Calculated properties

formula, system, functional, result
corundum (aluminum(III) oxide), "carbon atom occupying an oxygen lattice site complexed with interstitial hydrogen, charge -1, C1 symmetry, atom: the defect's H, with 1 C and 1 Al as neighbours", r2SCAN, "Einstein wavenumber ν̃_E in the stiffest direction with the remaining atoms held fixed 3101 cm^-1; ν̃_E (intermediate-stiffness axis, all other atoms fixed) 1142 cm^-1; single-atom vibrational frequency in the softest direction with all other atoms frozen 827 cm^-1"
sinoite (disilicon dinitride oxide), "fluorine atom occupying an oxygen lattice site complexed with a fluorine atom occupying an oxygen lattice site, charge 0, C1 symmetry, atom: the defect's F with the shorter distance to its nearest Si, with 1 Si as neighbours", RPBE at r²SCAN's lattice, Einstein wavenumber ν̃_E in the stiffest direction with the remaining atoms held fixed 458 cm^-1
α-quartz silicon(IV) oxide, "aluminum atom occupying a silicon lattice site complexed with interstitial hydrogen, charge 0, C1 symmetry, atom: the defect's H, with 1 O as neighbours", r2SCAN, "Einstein wavenumber ν̃_E in the stiffest direction with the remaining atoms held fixed 3416 cm^-1; ν̃_E (intermediate-stiffness axis, all other atoms fixed) 1133 cm^-1; single-atom vibrational frequency in the softest direction with all other atoms frozen 505 cm^-1"
aluminium nitride (AlN), "interstitial oxygen, charge -2, C3v symmetry, atom: the defect's O, with 3 Al as neighbours", PBEsol at r²SCAN's lattice, Einstein wavenumber ν̃_E in the stiffest direction with the remaining atoms held fixed 630 cm^-1